Simulation summary

DD-PBE0 on HSE06 geometries run on wurtzite AlN in P63mc, Sc on Al's site next to a vacancy of Al, charge -2, spin 1/2, about C1 symmetry, nucleus: N with 4 Al at 1.88 to 1.90 Å, 2.89 Å from the atom with the most spin finished: isotropic ¹⁴N hyperfine coupling a = 3.97 MHz, axial ¹⁴N hyperfine coupling b (A∥ = a + 2b) = 1.91 MHz, quadrupole coupling eQVzz/h of ¹⁴N = 0.05 MHz, net spin on the atom (in its Voronoi cell) = 0.032 electrons